Simulation summary

crystal; symmetry; case; functional; result
In7SbSi8O28; C2; wavelength: 310, thickness: 1000, diameter: 30, bias: 2, gap: own, bands: semilocal; a photodiode's simulation (drift-diffusion, with r2SCANh's gap and AMSET on r2SCAN's bands); "photodetector bandwidth 1.51 GHz; photodiode quantum efficiency (QE) at 310 nm 95 %; bandwidth-efficiency product 1.43 GHz; J_sat 140.3 A/cm²"
CNGS (CNGS); -; neutral O vacancy (V_O), O-rich; HSE06; energy of formation 4.75 eV